Calculated properties

DFT-r2SCAN run on AlCl3 [C2/m] finished: clamped-ion permittivity ε_∞ computed with the r2SCAN functional = 2.85
DFT-r2SCAN run on AsSe2 [C2, No. 5] finished: clamped-ion permittivity ε_∞ computed with the r2SCAN functional = 9.44
DFT-r2SCAN run on CuAuGa2O4 [P-6m2] finished: clamped-ion permittivity ε_∞ computed with the r2SCAN functional = 6.48
DFT-r2SCAN run on cadmium metagermanate [C2/c, No. 15] finished: clamped-ion permittivity ε_∞ computed with the r2SCAN functional = 3.73
DFT-r2SCAN run on ordered CdSe0.8S0.2 [I-4m2, No. 119] finished: clamped-ion permittivity ε_∞ computed with the r2SCAN functional = 6.35
DFT-r2SCAN run on NaBa3NbO6 [R-3c, No. 167] finished: clamped-ion permittivity ε_∞ computed with the r2SCAN functional = 4.00
DFT-r2SCAN run on ordered Sn0.5Ge0.5Se [Pmc2_1, No. 26] finished: clamped-ion permittivity ε_∞ computed with the r2SCAN functional = 14.23
DFT-r2SCAN run on As2Te2S [C2/m] finished: clamped-ion permittivity ε_∞ computed with the r2SCAN functional = 20.12
DFT-r2SCAN run on Ba2La3Ti3NbO15 [P3c1, No. 158] finished: clamped-ion permittivity ε_∞ computed with the r2SCAN functional = 5.02
DFT-r2SCAN run on PbLa2Te4 [I-42d, No. 122] finished: clamped-ion permittivity ε_∞ computed with the r2SCAN functional = 12.26
DFT-r2SCAN run on Mg2Hg2CdSe5 [I-4m2, No. 119] finished: clamped-ion permittivity ε_∞ computed with the r2SCAN functional = 6.86
DFT-r2SCAN run on orthorhombic lanthanum indate [Pnma, No. 62] finished: clamped-ion permittivity ε_∞ computed with the r2SCAN functional = 4.48
DFT-r2SCAN run on Rb2GeTeO6 [R3, No. 146] finished: clamped-ion permittivity ε_∞ computed with the r2SCAN functional = 3.11
DFT-r2SCAN run on MgGa2GeN4 [Pmn2_1, No. 31] finished: clamped-ion permittivity ε_∞ computed with the r2SCAN functional = 5.04
DFT-r2SCAN run on CaSiP2 [P4_12_12, No. 92] finished: clamped-ion permittivity ε_∞ computed with the r2SCAN functional = 8.59
DFT-r2SCAN run on YSc5N6 [C2/m, No. 12] finished: clamped-ion permittivity ε_∞ computed with the r2SCAN functional = 10.17
DFT-r2SCAN run on MgSb4Se7 [C2/m] finished: clamped-ion permittivity ε_∞ computed with the r2SCAN functional = 16.39
DFT-r2SCAN run on δ-gallium selenide [P6_3mc, No. 186] finished: clamped-ion permittivity ε_∞ computed with the r2SCAN functional = 6.82; vs experiment: GaSe (phase not stated): electronic permittivity = 6.55
DFT-r2SCAN run on Ag2ZnGeTe4 [I-4, No. 82] finished: clamped-ion permittivity ε_∞ computed with the r2SCAN functional = 11.76
DFT-r2SCAN run on Sr2HgSe3 [Cc, No. 9] finished: clamped-ion permittivity ε_∞ computed with the r2SCAN functional = 6.74
DFT-r2SCAN run on Ag3Sn2Ge3P6 [I-43m] finished: clamped-ion permittivity ε_∞ computed with the r2SCAN functional = 21.67
DFT-r2SCAN run on BeZnSi2P4 [I-4, No. 82] finished: clamped-ion permittivity ε_∞ computed with the r2SCAN functional = 9.12
DFT-r2SCAN run on Li2CdCl4 [Imma, No. 74] finished: clamped-ion permittivity ε_∞ computed with the r2SCAN functional = 2.91
DFT-r2SCAN run on ammonium tetrafluorogallate [I4/mcm, No. 140] finished: clamped-ion permittivity ε_∞ computed with the r2SCAN functional = 2.17
DFT-r2SCAN run on MgCd2Te3 [Cc, No. 9] finished: clamped-ion permittivity ε_∞ computed with the r2SCAN functional = 6.46
DFT-r2SCAN run on tetradymite-type Bi2Te2Se finished: clamped-ion permittivity ε_∞ computed with the r2SCAN functional = 19.77
DFT-r2SCAN run on DyAsO4 [I41/amd] finished: clamped-ion permittivity ε_∞ computed with the r2SCAN functional = 3.36
DFT-r2SCAN run on chalcopyrite CuGaSe2 [I-42d] finished: clamped-ion permittivity ε_∞ computed with the r2SCAN functional = 9.60; vs experiment: electronic permittivity = 7.3 (298 K, from refractive index squared)
DFT-r2SCAN run on Rb2Cu2ZrS4 [C2/m, No. 12] finished: clamped-ion permittivity ε_∞ computed with the r2SCAN functional = 7.16
DFT-r2SCAN run on Zn3TeS2 [Cc, No. 9] finished: clamped-ion permittivity ε_∞ computed with the r2SCAN functional = 6.35
DFT-r2SCAN run on magnesium pyrovanadate [C2/c, No. 15] finished: clamped-ion permittivity ε_∞ computed with the r2SCAN functional = 3.36
DFT-r2SCAN run on Ag2Ga2Te3S [C2] finished: clamped-ion permittivity ε_∞ computed with the r2SCAN functional = 8.99